We ran PBEsol on CsRbBi$_{2}$O$_{5}$ (space group P1, triclinic) and found that its CBM effective mass is 1.44 m0. We ran AM05 on Na$_{2}$CdSiS$_{4}$ (space group I-42m, tetragonal) and found that its CBM effective mass is 0.29 m0. We ran HISS on Cd$_{2}$HgS$_{2}$Te (space group Imm2, orthorhombic) and found that its CBM effective mass is 0.12 m0. We ran optB86b-vdW on SrSiV2O8 (space group P-3) (remark: doubtful) and found that its CBM effective mass is 3.54 m0.